Simulation summary

* tetragonal Bi2 Pb3 Pd1 in P4/nmm, #129: optB86b-vdW formation energy -0.10 eV atom⁻¹
* monoclinic Hf1 O6 P2 in P2_1, #4: DFT (r2SCAN) formation energy -2.75 eV atom⁻¹
* orthorhombic Dy2 Se5 in Cmcm, #63: r²SCAN+rVV10 formation energy -1.57 eV atom⁻¹
* tetragonal Ca1 Ge1 Hg1 Sr1 in P4/nmm, #129: r²SCANh formation energy -0.65 eV atom⁻¹
* orthorhombic Al1 K1 O2 in Pna2_1, #33: r²SCAN+rVV10 formation energy -2.84 eV atom⁻¹; vs measured: Al1 K1 O2 (Pbca): formation enthalpy -1141 kJ/mol (298 K)
* triclinic O8 P2 Zn3 in P-1, #2: hybrid DFT (HSE06) formation energy -2.05 eV atom⁻¹; vs measured: O8 P2 Zn3 (phase not stated): formation enthalpy -2892 kJ/mol (298 K)
* K2PrSbS4 in C2: DFT (r2SCAN) formation energy -1.46 eV atom⁻¹
* tetragonal Ba2 Mn1 O4 in I4/mmm, #139: r²SCAN+U formation energy -2.62 eV atom⁻¹
* tetragonal Rh2 Sn1 Y2 in P4/mbm, #127: DFT (r2SCAN) formation energy -0.84 eV atom⁻¹
* rhombohedral In1 Li1 O6 W1 Zn1 in R3, #146, without spin polarization: r²SCAN+U formation energy -2.06 eV atom⁻¹
* hexagonal H2 W1 in P6_3mc, #186: DFT (r2SCAN) formation energy 0.28 eV atom⁻¹
* Ag2SiO3 in Pca21: r²SCAN+rVV10 formation energy -1.57 eV atom⁻¹